Computed values

monoclinic Mg₂ZnCd₃O₆ (Cm, No. 8)
functional: DFT-LDA
conduction-band effective mass: 0.16 m₀

Pb2SnSeTe2 (P-3m1), (10-10) surface, 3.9 Å film
functional: DFT (PBE)
surface energy: 0.43 J m⁻²

Cd2SSe (P3m1), (11-20) surface, 4.2 Å film
functional: PBE0@PBE
ionization potential (IP): 7.01 eV

tetragonal Fe₃Co₂Al (P4/mmm, No. 123)
functional: DFT (PBEsol)
incompressibility: 193 GPa

SnPbO₂, nanosheet
functional: HSE06 hybrid DFT
electron affinity (EA): 1.87 eV

tetragonal CuVOTe (P4/nmm, No. 129), (100) face, 5.4 Å thin film
functional: DFT (PBEsol)
magnetic moment per atom: 0.54 Bohr magnetons per atom

PbSn3O4, sheet
functional: revPBE+D3
remark: doubtful
electron affinity (EA): 1.36 eV

tetragonal WMoGeSi₃ (P4mm, No. 99), neutral silicon-on-germanium antisite, pure-element reservoirs, 24-atom supercell
functional: MACE-MPA-0 (machine-learned potential)
ΔEf: -0.61 eV